Calculated properties

| Crystal | Symmetry | System | Functional | Remark | Result |
|---|---|---|---|---|---|
| InGa3Se3S | P3m1 | Hg-for-In substitution, 1/4 substitution | PET-OMat-S+D3(BJ) (machine-learned potential) | - | substitutional energy 1.15 eV |
| HfSnO4 (hafnium tin oxide) | Pnc2 | - | DFT-PBE | - | V/N 12.4 A^3/atom |
| LiCAF | P312 | (11-20) facet, 5.0 Å thick film | PBE+D3 | - | VBM depth below vacuum 8.45 eV |
| ScSbSeTe2 | R3m | sheet, 3L | optB88-vdW | doubtful | work function 5.86 eV |
| Ba3N (barium nitride) | P63/mcm | Hf-for-Ba substitution, 1/18 substitution | DFT-PBE | - | substitutional energy 0.01 eV |
| Mn2P2As3Cl3 | P31m | sheet, 1L nanosheet | rev-vdW-DF2 | - | calculated E_g 0.00 eV |
| LiAgPdH2 | Cmcm | - | DFT-PBE | doubtful: it relaxed to a cell whose proportions differ from the given one's by over 8% | density of states within about 0.4 eV of the Fermi energy 0.121 states/eV per atom; maximum zone-centre phonon frequency ω_max of the modelled cell 1630 cm-1; energy relative to the composition-weighted average of Li2PdH2 and Ag2PdH2 in their I4/mmm forms -13.20 meV per atom |
| ordered Cd0.2Zn0.8Te | R3m | - | PET-OMAD-S (machine-learned potential) | - | minimum optical phonon frequency ω_min at the Γ point (imaginary modes negative) 26.70 cm-1 |